Simulation summary

orthorhombic MnPdF$_4$ (Cmmm) / MACE-MPA-0 (machine-learned potential) / lowest optical phonon at the zone centre (negative if imaginary) 73.12 cm⁻¹
monoclinic Pt$_2$VSi (P2$_1$/m) / PET-OMat-S (machine-learned potential) / lowest optical phonon at the zone centre (negative if imaginary) 66.14 cm⁻¹
wurtzite CdSe, [0001] axis strained uniaxially by -0.5% / PBEsol+D3(BJ) / theoretical band gap 0.81 eV [experiment: unstrained CdSe (hexagonal, P63mc): band gap 1.8 eV]
orthorhombic NbZr$_4$N$_5$ (Immm) / SevenNet-0 (machine-learned potential) / volume 12.1 Å³/atom
trigonal GeSSe (P3m1) / optB88-vdW / elastic constant C44 9.07 GPa
tetragonal BaTiO$_3$ / GLLB-SC (remark: doubtful) / hole mass (harmonic mean over directions) 1.416 m_e
GaTe, sheet, on the lattice of GaSe / DFT-PBEsol / ionization potential 4.37 eV
orthorhombic HfNb$_3$O$_8$ (Pmmm), under biaxial strain of -0.8% in the (001) plane / DFT-r2SCAN / density of states within about 0.4 eV of the Fermi level 0.387 states/eV per atom / energy relative to the unstrained cell 2.924 meV/atom / mean in-plane stress, positive in tension -4.705 GPa